Simulation summary

formula; symmetry; system; theory; density of electronic states g(E) within roughly 0.2 eV on either side of the Fermi level [states/eV per atom]
Pt5CuP; P4/mmm, no. 123; -; LAK; 0.696
VNi3Se4; P-42m, no. 111; (001) biaxial strain, ε = +1%; optB88-vdW; 1.061
La5Se4S; I4/mmm, no. 139; -; AM05; 0.630
GeSeTe; Immm, no. 71; under 3 GPa; DFT (LDA); 0.363
In2SnTe; Pmn2_1, no. 31; -; hybrid DFT (HSE06); 0.022
Zr2Si; I4/mcm, no. 140; uniaxial strain ε = +0.75% along [001]; LAK; 0.451
Ti2TaW6; C2/m, no. 12; -; DFT (r2SCAN); 0.814
HfNi2Si2; I4/mmm, no. 139; uniaxial strain ε = -1.5% along [100]; hybrid DFT (HSE06); 0.324